Calculated properties

Experiment gives Pb3Zn3V2TeO14 (P321) a density of 6.343 g/cm³ (trigonal, X-ray density). Calculations on Pb₃Zn₃V₂TeO₁₄ (space group P321) with r2SCAN meta-GGA yield a ρ of 6.30 g/cc, an E_hull (compound itself excluded from the hull) of -18 meV/atom and a cohesive energy per atom of 4.62 eV per atom.
With r2SCAN meta-GGA, we obtain for Cu₂GeO₃ (space group Cc) a ρ of 5.52 g/cc, an E_hull (compound itself excluded from the hull) of 182 meV/atom and a cohesive energy per atom of 4.35 eV per atom.
Calculations on MgZnSi (space group P63/mmc) with r2SCAN meta-GGA yield a ρ of 3.66 g/cc, an E_hull (compound itself excluded from the hull) of 123 meV/atom, a cohesive energy per atom of 2.63 eV per atom and a N(E_F) of 0.12 per eV per atom.
Calculations on Ta₃S₂ (space group I4/mmm) with r²SCAN+rVV10 yield a ρ of 11.64 g/cc, an E_hull (compound itself excluded from the hull) of 140 meV/atom, a cohesive energy per atom of 6.98 eV per atom and a N(E_F) of 0.36 per eV per atom.
Calculations on Zr5HgPb3 (space group P63/mcm) with r2SCAN meta-GGA yield a ρ of 10.34 g/cc, an E_hull (compound itself excluded from the hull) of -38 meV/atom, a cohesive energy per atom of 4.53 eV per atom and a N(E_F) of 0.65 per eV per atom.
Measurements on Cu3V2O8 (P-1) find a density of 4.5 g/cm³ (mcbirneyite, calculated from X-ray cell). Calculations on alpha-Cu3V2O8 (space group P-1) with r²SCAN+U yield a ρ of 4.49 g/cc and an E_hull (compound itself excluded from the hull) of 7 meV/atom.
With r²SCAN+U, we obtain for TiVO₄ (space group P1̄) a ρ of 4.47 g/cc.
Calculations on CaSc₂F₈ (space group I4̄2m) with r2SCAN meta-GGA yield a ρ of 3.25 g/cc, an E_hull (compound itself excluded from the hull) of 32 meV/atom and a cohesive energy per atom of 5.78 eV per atom.
Calculations on Ti₅RhSb₂ (space group I4/mcm) with r2SCAN meta-GGA yield a ρ of 6.80 g/cc, an E_hull (compound itself excluded from the hull) of 49 meV/atom, a cohesive energy per atom of 4.82 eV per atom and a N(E_F) of 1.03 per eV per atom.
With r2SCAN meta-GGA, we obtain for Sr₃N₂ (space group R3̄c) a ρ of 4.29 g/cc and a cohesive energy per atom of 3.64 eV per atom.
As measured, S (R-3) has a density of 2.14 g/cm³ (epsilon rhombohedral (S6 rings)). As measured, S (Fddd) has a cohesive energy of 277 kJ/mol. With r²SCAN+rVV10, we obtain for S (space group R3̄) a ρ of 2.30 g/cc, an E_hull (compound itself excluded from the hull) of 40 meV/atom and a cohesive energy per atom of 3.04 eV per atom.
With DFT (PBEsol), we obtain for La3Co2Ga3 (space group C2/m) a ρ of 7.37 g/cc, an E_hull (compound itself excluded from the hull) of 9 meV/atom and a N(E_F) of 0.57 per eV per atom.
With r2SCAN meta-GGA, we obtain for CaSeO₃ (space group P2₁/c) a ρ of 3.91 g/cc, an E_hull (compound itself excluded from the hull) of -84 meV/atom and a cohesive energy per atom of 4.66 eV per atom.
Calculations on SrCu3Ga2 (space group Cmmm) with r2SCAN meta-GGA yield a ρ of 6.87 g/cc, an E_hull (compound itself excluded from the hull) of 64 meV/atom, a cohesive energy per atom of 3.43 eV per atom and a N(E_F) of 0.41 per eV per atom.
Calculations on Ba₃AlO₅ (space group I4/mcm) with r2SCAN meta-GGA yield a ρ of 5.65 g/cc, an E_hull (compound itself excluded from the hull) of 55 meV/atom, a cohesive energy per atom of 5.50 eV per atom and a N(E_F) of 0.51 per eV per atom.
With r2SCAN meta-GGA, we obtain for K₂CaP₂O₆ (space group C2/m) a ρ of 2.82 g/cc, an E_hull (compound itself excluded from the hull) of -7 meV/atom and a cohesive energy per atom of 5.17 eV per atom.
Calculations on BaCaSn (space group Pnma) with r2SCAN meta-GGA yield a ρ of 4.30 g/cc, an E_hull (compound itself excluded from the hull) of -58 meV/atom and a cohesive energy per atom of 3.29 eV per atom.
With r2SCAN meta-GGA, we obtain for rock-salt FeH a ρ of 6.92 g/cc, an E_hull (compound itself excluded from the hull) of 60 meV/atom, a cohesive energy per atom of 3.44 eV per atom and a N(E_F) of 0.39 per eV per atom.
Calculations on CuMg₂V₂O₈ (space group P2₁/c) with r²SCAN+rVV10 yield a ρ of 4.00 g/cc, an E_hull (compound itself excluded from the hull) of 4 meV/atom and a cohesive energy per atom of 5.61 eV per atom.
Calculations on Sr₃As₄ (space group Fdd2) with r2SCAN meta-GGA yield a ρ of 4.64 g/cc, an E_hull (compound itself excluded from the hull) of -13 meV/atom and a cohesive energy per atom of 3.56 eV per atom.
With r2SCAN meta-GGA, we obtain for 2H delafossite CuCrO₂ a ρ of 5.66 g/cc, an E_hull (compound itself excluded from the hull) of -46 meV/atom and a cohesive energy per atom of 5.03 eV per atom.
With r2SCAN meta-GGA, we obtain for NaLaTa₂O₇ (space group I4̄m2) a ρ of 6.54 g/cc, an E_hull (compound itself excluded from the hull) of 58 meV/atom and a cohesive energy per atom of 6.89 eV per atom.
Calculations on CuCdF4 (space group P21/c) with r²SCAN+U yield a ρ of 5.19 g/cc and an E_hull (compound itself excluded from the hull) of 45 meV/atom.
Calculations on CeMgPt (space group P6̄2m) with r²SCAN+rVV10 yield a ρ of 8.89 g/cc, an E_hull (compound itself excluded from the hull) of -43 meV/atom, a cohesive energy per atom of 4.95 eV per atom and a N(E_F) of 1.24 per eV per atom.
With r2SCAN meta-GGA, we obtain for LaNb₄O₆ (space group P4/mmm) a ρ of 7.20 g/cc, an E_hull (compound itself excluded from the hull) of 81 meV/atom, a cohesive energy per atom of 6.89 eV per atom and a N(E_F) of 0.38 per eV per atom.
With r²SCAN+rVV10, we obtain for BaCdS2 (space group Pnma) a ρ of 4.95 g/cc, an E_hull (compound itself excluded from the hull) of 13 meV/atom and a cohesive energy per atom of 4.05 eV per atom.
With r2SCAN meta-GGA, we obtain for LiMgNiIn (space group F4̄3m) a ρ of 5.45 g/cc, an E_hull (compound itself excluded from the hull) of -6 meV/atom and a N(E_F) of 0.39 per eV per atom.
Calculations on Ti₂VIn (space group Fm3̄m) with r2SCAN meta-GGA yield a ρ of 6.20 g/cc, an E_hull (compound itself excluded from the hull) of 70 meV/atom, a cohesive energy per atom of 4.23 eV per atom and a N(E_F) of 0.55 per eV per atom.
With r2SCAN meta-GGA, we obtain for Bi4Au3O12 (space group Im-3) a ρ of 9.47 g/cc, a cohesive energy per atom of 3.57 eV per atom and a N(E_F) of 0.15 per eV per atom.
With r²SCAN+rVV10, we obtain for Co₃Ga₂ (space group P4/mmm) a ρ of 9.15 g/cc, an E_hull (compound itself excluded from the hull) of 20 meV/atom, a cohesive energy per atom of 4.36 eV per atom and a N(E_F) of 0.51 per eV per atom.
With r2SCAN meta-GGA, we obtain for HfVW (space group Cmcm) a ρ of 13.38 g/cc, an E_hull (compound itself excluded from the hull) of 10 meV/atom, a cohesive energy per atom of 6.43 eV per atom and a N(E_F) of 1.08 per eV per atom.
Calculations on BaZrN₂ (space group P4/nmm) with r2SCAN meta-GGA yield a ρ of 5.83 g/cc, an E_hull (compound itself excluded from the hull) of -136 meV/atom and a cohesive energy per atom of 5.86 eV per atom.